formula; case; method; remark; transition-state energy (relative to the separated reactants) [eV]; activation barrier (from the adsorbed state) [eV]; reaction energy (from the separated reactants to the adsorbed products) [eV]; reaction energy (from the separated reactants to the separated products) [eV]
a-SiO2 with a surface OH coverage of 4.1 per nm²; "reaction O-[C5H13O2Si]* + MoOCl4 → O-MoOCl3* + [C5H13O2Si]Cl at a full inhibitor layer of trimethoxy(propyl)silane (bound by Si(nPr)(OMe)3 + H* → SiC5H13O2* + CH4O; 2.8 per nm²), supercell area of 1.45 nm²"; optB88-vdW//r2SCAN+rVV10; "not checked against measurements; one patch of a glass that a learned potential made; the slab has a lower form"; 1.29; 1.95; 0.09; 1.11